Calculated properties

Crystal, Symmetry, System, Theory, Remark, Result
K2BeO2, "P21/c, no. 14", "N dopant on an O site (next to 1 Be), 1 out of 16", HLE16, -, total spin moment per cell 0.999 μB; maximum local spin moment 0.718 μB
CoBiAsO5, "P-1, no. 2", "neutral interstitial Li, 32-atom host supercell", PBEsol+U, -, total spin moment per cell 11 μB; maximum local spin moment 2.786 μB
A15 Mo3Ge, -, "Co dopant on a Mo site, 1 out of 24", r2SCAN+rVV10, doubtful, total spin moment per cell 2.307 μB
Rb2CaZnF6, "Fm-3m, no. 225", "S dopant on a F site, 1 out of 24", DFT (r2SCAN), -, total spin moment per cell 1 μB; maximum local spin moment 0.566 μB
KCr3S5, C2/m, "Mn substituting for Cr (site 1 of 4), 1 in 12", DFT (LDA), not the ground state, total spin moment per cell 37 μB; maximum local spin moment 4.013 μB
LiMnSb, "P4/nmm, no. 129", "neutral Sb-site vacancy, 24-atom host supercell", HLE16, "doubtful: the moment doesn't fit the electron count, so bands are partly filled on this k-mesh", total spin moment per cell 0.554 μB; maximum local spin moment 4.474 μB
Sr4Hf3TiO12, "P-1, no. 2", "neutral Sr-site vacancy (8-fold site), 40-atom host supercell", optB88-vdW, "doubtful: the moment doesn't fit the electron count, so bands are partly filled on this k-mesh", total spin moment per cell 1.778 μB; maximum local spin moment 0.392 μB
SrAg2SeTe, "P3m1, no. 156", "neutral Sr-site vacancy, 30-atom host supercell", TPSSh, doubtful, total spin moment per cell 0.498 μB; maximum local spin moment 0.079 μB
BaFe2P2O8, "R-3, no. 148", "Sn dopant on a P site, Sn doping level: 12.5%", vdW-DF-cx, -, total spin moment per cell 33 μB; maximum local spin moment 3.659 μB
Zr2I5Cl, "Amm2, no. 38", "Te dopant on an I site (site 2 of 3), Te doping level: 5%", rVV10, "doubtful: the moment doesn't fit the electron count, so bands are partly filled on this k-mesh", total spin moment per cell 0.653 μB; maximum local spin moment 0.091 μB
MnTeMoO6, -, "neutral Mo-site vacancy in a sheet, 36-atom host supercell", DFT (r2SCAN), -, total spin moment per cell 20 μB; maximum local spin moment 4.259 μB
MoOBr4, "I4, no. 79", "Cl dopant on an O site, 1 out of 5", DFT (LDA), doubtful, total spin moment per cell 0.225 μB; maximum local spin moment 0.036 μB